Computed values

Calculations on cubic InP(110) with a tetragonal PtS(101) overlayer with r2SCAN+rVV10 yield an interfacial work of separation of 1.26 J/m2, a shortest distance across the interface of 2.19 Å and an interface dipole potential step ΔV of 0.471 eV.

Calculations on F-43m CdSe(110) on Pnma SrH2(011) with r2SCAN+rVV10 yield an interfacial work of separation of 1.18 J/m2, a shortest distance across the interface of 1.88 Å and an interface dipole potential step ΔV of 1.65 eV.

With r2SCAN+rVV10, we obtain for cubic Sc4C3(110) with a cubic CdS(110) overlayer a shortest distance across the interface of 2.28 Å.

With r2SCAN+rVV10, we obtain for Bi(0001) on top of Ti-terminated 312 MAX-type Ti3AlC2(0001) an interfacial work of separation of 1.84 J/m2, an adhesion energy Wad (capped at twice the metal's surface energy) of 0.622 J/m2, a wetting angle θ of 0 deg and an equilibrium interface separation deq of 2.45 Å.